crystal  space group  method  theoretical VBM–CBM gap [eV]
PtZnGe  P42/mmc  r2SCAN meta-GGA  0.0
CsAlTiO4 (cesium aluminum titanium oxide)  Imm2  HSE06 hybrid DFT  5.8
GdCo2NiB2 (gadolinium cobalt nickel boride)  Cmmm  r2SCAN meta-GGA  0.0
CsSrAs (cesium strontium arsenide)  Pnma  G0W0 with spin-orbit coupling  2.6